CsC2As in Cmcm, dilute O solute / DFT-r2SCAN / heat of solution of oxygen on the carbon sublattice: 3.33 eV / solution energy of O on the C site at saturation: 6.67 eV / volume change per O atom substituting for C: -1.5 Å3
Sc3CoC4 in Immm, dilute O solute / DFT-r2SCAN / heat of solution of oxygen on the carbon sublattice: -2.83 eV / solution energy of O on the C site at saturation: 3.40 eV / volume change per O atom substituting for C: -1.3 Å3
ScHf2TaC4 in P4/mmm, No. 123, dilute O solute / DFT-r2SCAN / heat of solution of oxygen on the carbon sublattice: -7.46 eV / solution energy of O on the C site at saturation: -0.79 eV / volume change per O atom substituting for C: -2.2 Å3
ScZr3C2 in P-3m1, dilute O solute / DFT-r2SCAN / heat of solution of oxygen on the carbon sublattice: -7.49 eV / solution energy of O on the C site at saturation: -0.91 eV / volume change per O atom substituting for C: -5.4 Å3
TaMo2C3 in P6_3/mmc, No. 194, dilute O solute / DFT-r2SCAN / heat of solution of oxygen on the carbon sublattice: -2.66 eV / solution energy of O on the C site at saturation: 1.20 eV / volume change per O atom substituting for C: 0.1 Å3
Sc3Ti13C8 in R-3m, dilute O solute / DFT-r2SCAN / heat of solution of oxygen on the carbon sublattice: -8.01 eV / solution energy of O on the C site at saturation: -1.46 eV / volume change per O atom substituting for C: -4.9 Å3
TiWC2 in P6_3/mmc, No. 194, dilute O solute / DFT-r2SCAN / heat of solution of oxygen on the carbon sublattice: -3.03 eV / solution energy of O on the C site at saturation: 1.29 eV / volume change per O atom substituting for C: 0.2 Å3
ScZrC in Pmmn, No. 59, dilute O solute / DFT-r2SCAN / heat of solution of oxygen on the carbon sublattice: -5.99 eV / solution energy of O on the C site at saturation: 0.86 eV / volume change per O atom substituting for C: -4.1 Å3
Re4TcC3 in P3m1, No. 156, dilute O solute / DFT-r2SCAN / heat of solution of oxygen on the carbon sublattice: -0.28 eV / solution energy of O on the C site at saturation: 2.16 eV / volume change per O atom substituting for C: 0.6 Å3
Sc2Hf4Ta2C7 in R-3m, No. 166, dilute O solute / DFT-r2SCAN / heat of solution of oxygen on the carbon sublattice: -6.04 eV / solution energy of O on the C site at saturation: 0.71 eV / volume change per O atom substituting for C: -0.7 Å3
KC2Sb in P2_1/m, No. 11, dilute O solute / DFT-r2SCAN / heat of solution of oxygen on the carbon sublattice: 3.34 eV / solution energy of O on the C site at saturation: 6.42 eV / volume change per O atom substituting for C: -4.1 Å3
W4PtC3 in P-6m2, No. 187, dilute O solute / DFT-r2SCAN / heat of solution of oxygen on the carbon sublattice: -1.75 eV / solution energy of O on the C site at saturation: 1.40 eV / volume change per O atom substituting for C: -0.3 Å3